Computed values

hafnium iron silicide Hf<sub>2</sub>FeSi (space group Pmmn, orthorhombic) by TM (remark: doubtful: it includes the strain energy of another functional's geometry) -> energy relative to the Cmcm phase 48.18 meV/atom
intermetallic CaZn (space group P4/mmm, tetragonal) by RPA@r2SCAN -> energy relative to the Cmcm phase 23.11 meV/atom
yttrium germanide YGe (space group F-43m, cubic) by RPA@r2SCAN -> energy relative to the Cmcm phase 1156 meV/atom
intermetallic LuCo (space group Pm-3m, cubic) by SCAN (remark: doubtful: it includes the strain energy of another functional's geometry) -> energy relative to the Cmcm phase -144.2 meV/atom
LaBi2 (space group P4/nmm) by SevenNet-l3i5 (machine-learned potential) (remark: doubtful: it relaxed to a cell whose proportions differ from the given one's by over 8%) -> energy relative to the Cmcm phase 75.33 meV/atom
scandium silicide ScSi<sub>2</sub> (space group P6/mmm, hexagonal) by HSE06 hybrid DFT (remark: doubtful: it includes the strain energy of another functional's geometry) -> energy relative to the Cmcm phase 169.4 meV/atom
lanthanum ruthenium carbide LaRuC<sub>2</sub> (space group Amm2, orthorhombic) by MS1 (remark: doubtful: it includes the strain energy of another functional's geometry) -> energy relative to the Cmcm phase 49.78 meV/atom
intermetallic WIr<sub>2</sub>Co (space group P4/mmm, tetragonal) by RPA@r2SCAN -> energy relative to the Cmcm phase 87.96 meV/atom